First-principles data

| formula | space group | theory | formation energy [eV/atom] | lab value |
|---|---|---|---|---|
| alpha-AlH3 | - | vdW-DF-cx | -0.03 | formation enthalpy -11.4 kJ/mol |
| TiB | Pnma | rev-vdW-DF2 | -0.85 | formation enthalpy -158.8 kJ/mol (literature value) |